{"compound": "hexagonal MnSb", "space_group": "P63/mmc", "method": "RPBE", "magnetic moment [μB/atom]": 1.6, "measured": "saturation moment per atom 1.76 μB (extrapolated to 0 K)"}